Computed values

Task: estimate the optB88-vdW result for a Sb_{Bi} center in Pt5InBi (P4/mmm, No. 123) (1 out of 4) (remark: doubtful: it includes the strain energy of another functional's geometry).
Answer: energy of substitution -0.75 eV

Task: estimate the DFT-PBEsol result for a B_{Si} center in Zn2GeSiP4 (I-4, No. 82) (1 out of 4).
Answer: energy of substitution 1.16 eV

Task: estimate the DFT-PBEsol result for a Cr_{Mo} center (site 1 of 2) in Nb4WMo3 (P4/mmm, No. 123) (1 out of 12).
Answer: energy of substitution 0.53 eV

Task: estimate the DFT-r2SCAN result for a Cu_{Cd} center in SrCd2As2 (P-3m1, No. 164) (1 out of 12) (remark: doubtful).
Answer: energy of substitution 1.06 eV

Task: estimate the MACE-MPA-0 (machine-learned potential) result for a Ga_{Au} center (site 3 of 3) in Pd2Au5Zn (Pbam, No. 55) (1 out of 20).
Answer: energy of substitution -0.74 eV

Task: estimate the rev-vdW-DF2 result for an Al_{Zn} center in HfIr2Zn (Fm-3m, No. 225) (1 out of 8) (remark: doubtful: it includes the strain energy of another functional's geometry).
Answer: energy of substitution -0.89 eV

Task: estimate the PET-OMat-S (machine-learned potential) result for Sn substituting for Bi (site 2 of 2) in ScBi2InO6 (R3) (1 in 8).
Answer: energy of substitution 0.36 eV

Task: estimate the DFT-r2SCAN result for an Y_{Mo} center in beta-molybdenum digermanide (1 out of 9).
Answer: energy of substitution 0.59 eV

Task: estimate the rev-vdW-DF2 result for a Sb_{Ir} center in Cu3Au-type NbIr3 (1 out of 24) (remark: doubtful: it includes the strain energy of another functional's geometry).
Answer: energy of substitution 2.56 eV

Task: estimate the PET-MAD-S 1.6 (machine-learned potential) result for a Sc_{Y} center (6-fold site) in YNi3Ga2 (P6/mmm, No. 191) (1 out of 6).
Answer: energy of substitution 0.14 eV

Task: estimate the PBEsol+D3 result for a Si_{Ga} center (site 3 of 7) in Ga7PAs5Sb (P1, No. 1) (1 out of 14) (remark: doubtful: it includes the strain energy of another functional's geometry).
Answer: energy of substitution 1.04 eV

Task: estimate the DFT-HSE06 result for Si substituting for Al in Zr5AlSn3 (P63/mcm) (1 in 4).
Answer: energy of substitution -1.19 eV

Q: What does DFT-PBEsol give for a Sn_{Sb} center in In3GaAs2Sb2 (Pmm2, No. 25) (1 out of 8) (remark: doubtful)?
A: The energy of substitution is 0.68 eV.

Q: What does MACE-MPA-0 (machine-learned potential) give for a Hg_{Ag} center in K2AuAgO4 (Pm, No. 6) (1 out of 4)?
A: The energy of substitution is 0.31 eV.

Q: What does MACE-MPA-0 (machine-learned potential) give for a Pb_{Sn} center in ZrSnS3Se (Imm2, No. 44) (1 out of 4)?
A: The energy of substitution is 1.09 eV.

Task: estimate the DFT-r2SCAN result for a Bi_{Sn} center in chalcopyrite zinc tin arsenide (I-42d, No. 122) (1 out of 8).
Answer: energy of substitution 1.17 eV

Task: estimate the WC result for an As_{Sb} center in LaYSbBi (R3m, No. 160) (1 out of 7) (remark: doubtful: it includes the strain energy of another functional's geometry).
Answer: energy of substitution -0.56 eV

Q: What does PET-OMat-S (machine-learned potential) give for Sn substituting for Nb (site 1 of 2) in CoNb3S6 (P6322) (1 in 12)?
A: The energy of substitution is 4.39 eV.

Task: estimate the DFT-r2SCAN result for a Na_{Ta} center in TaCr2 (Fd-3m, No. 227) (1 out of 8).
Answer: energy of substitution 4.13 eV

Task: estimate the r2SCAN+SOC result for a Pb_{Sb} center in Mg8LaSb6 (R-3, No. 148) (1 out of 12) (remark: doubtful: it includes the strain energy of another functional's geometry).
Answer: energy of substitution 0.65 eV

Task: estimate the DFT-PBEsol result for C substituting for B (next to 1 As and 3 P) in B7P2As3Sb2 (R3m) (1 in 28).
Answer: energy of substitution 2.76 eV

Task: estimate the DFT-r2SCAN result for Cu substituting for Ag (5-fold site) in Ag6SiSO8 (I41/amd) (1 in 12).
Answer: energy of substitution -0.36 eV

Task: estimate the DFT-HSE06 result for Cs substituting for Ba (site 1 of 3) in Ba6Ga2O (P21/c) (1 in 24) (remark: doubtful: it includes the strain energy of another functional's geometry).
Answer: energy of substitution 0.92 eV

Q: What does DFT-r2SCAN give for a Cd_{Ga} center (site 4 of 6) in Ga6N3P2As (Pm, No. 6) (1 out of 12)?
A: The energy of substitution is 1.76 eV.

Task: estimate the DFT-PBEsol result for an Al_{Sn} center in Cu2CdSnS3Se (Cm, No. 8) (1 out of 4).
Answer: energy of substitution -1.39 eV

Task: estimate the DFT-r2SCAN result for Cu substituting for Hf in HfSiO4 (I41/amd) (1 in 8).
Answer: energy of substitution 13.76 eV

Q: What does DFT-PBEsol give for an Au_{Co} center in CoPtGe2 (P2_1/m, No. 11) (1 out of 8)?
A: The energy of substitution is 1.17 eV.

Q: What does DFT-PBEsol give for a C_{N} center in Sr4N2BrI (R-3m, No. 166) (1 out of 8)?
A: The energy of substitution is 3.87 eV.

Q: What does PET-OMat-S (machine-learned potential) give for Pb substituting for Bi in LaBiAl2O6 (R32) (1 in 4)?
A: The energy of substitution is 0.43 eV.

Task: estimate the DFT-r2SCAN result for a K_{Ba} center in NaBa3RuO6 (R-3c, No. 167) (1 out of 12) (remark: not the ground state).
Answer: energy of substitution 3.60 eV

Q: What does r2SCAN+rVV10 give for a Ni_{Ru} center (next to 7 Al, 6 Ru and 1 Ta) in TaRu6Al5 (C2/m, No. 12) (1 out of 18) (remark: doubtful: it includes the strain energy of another functional's geometry)?
A: The energy of substitution is -0.11 eV.

Q: What does DFT-PBEsol give for a Sc_{Hf} center in Hf2TiNbSi8 (C222, No. 21) (1 out of 8)?
A: The energy of substitution is 0.39 eV.